DFT-r2SCAN run on Mg3W on a-HfO2 (remark: a learned potential made the glass) finished: vacuum WF of the gate electrode with the dielectric removed = 3.479 eV
r2SCAN+rVV10 with HSE06 band edges run on CuPd(110) on ZnWO4(010) (wolframite structure) finished: φBn = 0.97 eV
r2SCAN+rVV10 with HSE06 band edges run on Fm-3m HfB12(110) on P-4m2 CdZnTe2(100) [zincblende (110)] (remark: this method failed a lab check: a barrier's change between two metals on one substrate) finished: φBn = 0.87 eV, φBp = 0.66 eV
r2SCAN+rVV10 run on P4/mmm SrNb4O6(001) on Fm-3m HfO2(111) finished: shortest interfacial contact distance = 2.07 Å, interface dipole = -2.84 eV
r2SCAN+rVV10 run on MnAl (001) [P4/mmm] on top of NdScO3 (100) [Pnma] finished: shortest interfacial contact distance = 1.94 Å, interface dipole = 2.25 eV
r2SCAN+rVV10 run on RuO2 (100) [P4_2/mnm] on top of NbRu (101) [P4/mmm] finished: work of separation W_sep = 4.76 J m⁻², shortest interfacial contact distance = 2.07 Å, ΔΦ (RuO2 relative to NbRu) = 1.32 eV
DFT-r2SCAN run on Bi contact to β-Ga2O3 (-201) finished: energy per unit interface area = 1.15 J m⁻²
r2SCAN+rVV10 run on NbIr3 (111) [Pm-3m] on top of SnSe (100) [Pnma] (remark: this method failed a lab check: work of separation) finished: work of separation W_sep = 1.87 J m⁻²
a dielectric-dependent hybrid + spin-orbit coupling run on LaAlxY1−xO3 (x = 0.75)/PbSnO3 heterojunction, (001) orientation, at the in-plane lattice constant of NdScO3 (remark: this method failed a lab check: barrier for electrons) finished: conduction band discontinuity ΔEc (positive if higher in PbSnO3) = -2.702 eV
r2SCAN+rVV10 run on LiCl (100) [Fm-3m] on top of CsF (100) [Fm-3m] finished: work of separation W_sep = 0.29 J m⁻², shortest interfacial contact distance = 1.77 Å, interface dipole = 1.15 eV
r2SCAN+rVV10 with HSE06 band edges run on Rh (100) contact to 1L SnS (remark: the sheet didn't stay whole; this method failed a lab check: a barrier's change between two contacts, against spectra) finished: φBn = 0.576 eV, φBp = 1.562 eV
a dielectric-dependent hybrid + spin-orbit coupling run on PbHfO3/SrSnO3 heterojunction, (001) orientation, at the in-plane lattice constant of PrScO3 finished: valence band discontinuity ΔEv (positive if higher in PbHfO3) = 1.415 eV, theoretical band gap Eg of PbHfO3 = 3.424 eV, theoretical band gap Eg of SrSnO3 = 4.331 eV
r2SCAN with HSE06 band edges run on largely disordered AlNi on a-Al2O3, with 4.5 O/nm² at the interface (remark: a learned potential made the glass; doubtful) finished: φBp = 4.065 eV
r2SCAN+rVV10 run on Th (100) [Fm-3m] on top of HfO2 (001) [P4_2/nmc] (remark: this method failed a lab check: work of separation) finished: work of separation W_sep = 2.51 J m⁻²
a dielectric-dependent hybrid + spin-orbit coupling run on β-Al0.5Ga1.5O3/β-Al1.25Ga0.75O3 on β-Al0.5Ga1.5O3(010) finished: conduction band discontinuity ΔEc (positive if higher in β-Al1.25Ga0.75O3) = 0.826 eV, theoretical band gap Eg of β-Al0.5Ga1.5O3 = 5.583 eV, theoretical band gap Eg of β-Al1.25Ga0.75O3 = 6.528 eV
r2SCAN+rVV10 run on Ru (0001) [P6_3/mmc] on top of MoTe2 (0001) [P6_3/mmc] finished: shortest interfacial contact distance = 2.62 Å, interface dipole = 0.77 eV
DFT-r2SCAN run on YPt3 on GaP(001) finished: energy per unit interface area = 0.35 J m⁻²
DFT-r2SCAN run on TiNi2Ga contact to SiGe (100) finished: energy per unit interface area = 0.47 J m⁻²
r2SCAN+rVV10 run on Li3NbO4 (110) [I-43m] on top of Au2O3 (110) [Fdd2] finished: shortest interfacial contact distance = 1.90 Å, interface dipole = -0.48 eV
r2SCAN+rVV10 run on interface between NiAl (110) and MoSi2 (001) (molybdenum disilicide structure) finished: work of separation W_sep = 3.07 J m⁻², work of adhesion (lesser of the work of separation and twice the metal surface energy) = 3.07 J m⁻², contact angle θ = 58 deg, interface distance d_int = 1.79 Å
r2SCAN+rVV10 with HSE06 band edges run on TaN (10-10) [P-6m2]/InGaSb2 (100) [P-4m2] [zincblende (110)] interface (remark: this method failed a lab check: a barrier's change between two metals on one substrate) finished: φBn = -0.38 eV, φBp = 0.50 eV
r2SCAN+rVV10 run on WSi2 (110) [I4/mmm] on top of MoSe2 (0001) [P6_3/mmc] (remark: this method failed a lab check: work of separation) finished: work of separation W_sep = 0.71 J m⁻²
r2SCAN with hybrid band edges run on a-Sc0.9Ta0.1O1.6/GaN gate stack (remark: a learned potential made the glass) finished: valence-band offset ΔEv (barrier for holes from GaN into Sc0.9Ta0.1O1.6) = 0.894 eV
r2SCAN with HSE06 band edges run on Os3Lu on a-HfO2 (remark: a learned potential made the glass; doubtful) finished: φBp = 4.103 eV